Simulation summary

According to DD-PBE0, carbon dioxide in #166 (at 1.5 gigapascals) (remark: doubtful: the result may have an error that comes from the set-up or the analysis) has an onset of strong absorption (10 per μm) of 13.38 eV, a reflectance at 589 nm of 3.315 %, a refractive index at 589 nm of 1.445 and a refractive index at 193 nm of 1.501. When CO2 (solid, Pa-3) at ambient pressure is measured, the refractive index is 1.41 (at 589 nm).
According to DFT-LDA, CoAl8 in #139 has a density of states within about 0.2 eV of the Fermi level of 0.540 states/eV per atom.
According to DFT-LDA, Ca2AgBiTe4 in #10 has a calculated band gap of 0.35 eV.
At the r2SCAN meta-GGA level, lead(II,IV) oxide in #55 (+1% equibiaxial strain in (001), other strain components zero) shows an electron effective mass of 0.55 electron masses.